Calculated properties

formula; space group; case; method; remark; result
sulvanite Cu3NbTe4; P-43m; I on Te's site; HSE06; further charges may be stable; "donor level (1+/0) above E_v 0.97 eV; donor level (1+/0) below E_c 0.55 eV; acceptor level (0/1-) above E_v 1.48 eV; acceptor level (0/1-) below E_c 0.04 eV"
BaGaSnH; P3m1; Dy on Ba's site; r2SCAN with HSE06 band edges; 4f levels left out; "donor level (1+/0) above E_v 0.82 eV; donor level (1+/0) below E_c 0.00 eV"
4H-SiC; P63mc; Si on C's site next to a vacancy of C; r²SCAN; "Si_C–v_C(-2) can rearrange into a lower defect; Si_C–v_C can rearrange into a lower defect"; double acceptor level (1-/2-) above E_v 2.68 eV
α-AlCaF5; -; silicon on the aluminum site; HSE06; -; "transition level (1+/1-) above E_v 7.94 eV; transition level (1+/1-) below E_c 1.69 eV"
wurtzite ZnO; P63mc; hydrogen–copper defect pair (H_i–Cu_Zn); HSE06; -; "donor level (1+/0) above E_v 1.70 eV; donor level (1+/0) below E_c 0.83 eV"
trigonal InScAg2O4; P-3m1; interstitial hydrogen atom; HSE06; -; "donor level (1+/0) above E_v 2.13 eV; donor level (1+/0) below E_c 0.05 eV"
rhombohedral Ru3Ti2As2; R3m; tellurium on the arsenic site, site 3a at 0 0 0.74; DD-RSH-CAM; further charges may be stable; "donor level (1+/0) above E_v 0.57 eV; donor level (1+/0) below E_c 0.00 eV"
V2O5; C2/m; interstitial Li; HSE06; further charges may be stable; "donor level (1+/0) above E_v 2.53 eV; donor level (1+/0) below E_c 0.61 eV"